First-principles data

crystal & symmetry & case & functional & remark & result \\
\hline
tantalum carbide & No. 225 & Ge$_\text{i}$ center & RPBE on r2SCAN geometries & not checked against measurements; it pushes an atom of C off its site & solution energy (against bulk Ge) 8.91 eV \\
an extra In atom in amorphous Si3N4 & - & charge +3, Fermi level at mid-gap, mean over cells' lowest sites & DD-PBE0 on r2SCAN geometries & not checked against measurements; a learned potential made the glass; the guest binds to a flaw of the glass in some cells & solution energy (against a free In atom) 1.30 eV \\
ruthenium aluminide & No. 221 & chlorine trapped by the aluminum vacancy, Cl coordinated by 8 Ru and 6 Al, vacancy formation energy included, Cl referenced to Cl$_2$ gas and removed Al to elemental Al & PBEsol on rescaled r2SCAN geometries & not checked against measurements & solution energy (without zero-point energy) 3.82 eV; solution energy (with zero-point energy from r2SCAN) 3.84 eV \\
interstitial Ru in a-Si:H with 10 at.% H & - & total charge -1, E$_F$ halfway between the band edges, sample mean over cells with the metal at each cell's lowest-energy site & r2SCAN & not checked against measurements; a learned potential made the glass; an electronic state is unsure; the glass settled further in some cells & solution energy (against bulk Ru) -0.76 eV; solution energy (against a free Ru atom) -7.03 eV \\
amorphous Ru$_{80}$P$_{20}$ with one added Mo atom & - & inserted into the largest voids, then relaxed, average over sites & r2SCAN & not checked against measurements; a learned potential made the glass & solution energy (against bulk Mo) 0.32 eV; solution energy at the easiest hop's saddle (against bulk Mo) 1.79 eV \\
carbon-doped oxide (SiCOH) with one CH3 for every three Si (amorphous Si$_{30}$C$_{10}$O$_{55}$H$_{30}$ model) & - & one Xe atom, most stable site in a single supercell, center 2.72 Å from the nearest unperturbed host atom, shortest guest–host distance d(Xe–H) = 3.14 Å & PBE0-D3(BJ) on r2SCAN+rVV10 geometries & not checked against measurements; the glass is a bond-switching model & solution energy (from the free gas, negative if bound) -0.31 eV \\
nickel monoaluminide & No. 221 & Sn$_\text{Al}$ center & r2SCAN & not checked against measurements & solution energy (against bulk Sn and bulk Al) 1.64 eV \\
nickel monosilicide & No. 62 & Mg$_\text{Ni}$ center & RPBE on r2SCAN geometries & not checked against measurements & solution energy (against bulk Mg and bulk Ni) 2.59 eV \\